Simulation summary

crystal & space group & functional & volume [Å3/atom] \\
\hline
ordered Y$_4$In$_{1.5}$Ga$_{0.5}$O & Pm & r2SCAN & 25.9 \\
ordered Hg$_{0.5}$Zn$_{0.5}$S & Pna2$_1$ & Stillinger-Weber (force field) & 22.3 \\